Zr₃HfO (space group Pm-3m, #221) by DFT (LDA) => compression modulus 149 GPa
SnNi₄Ag (space group F-43m, #216) by MACE-MPA-0 (machine-learned potential) => compression modulus 134 GPa